First-principles data

When tellurium-site bromine in rhombohedral PtTe in R-3m (1 out of 14) is calculated with r²SCAN+D3(BJ), the energy of substitution is 0.34 eV.
We ran revTPSS on a neutral palladium-on-lithium antisite in tetragonal PdLi2H4 in I4/mmm (28-atom supercell) and found that its calculated largest Eg near the Fermi energy is 0.898 eV and its calculated energy gap between occupied and unoccupied states is 0.000 eV.
When the (001) surface of orthorhombic MnP in Pnma (11.7 Å film) is calculated with rVV10 (remark: doubtful: it includes the strain energy of another functional's geometry), the surface energy σ is 2.07 J m-2.
We ran BLYP on rhombohedral CdLi4P2 in R-3m (remark: doubtful) and found that its electron effective mass m* is 0.54 m_0.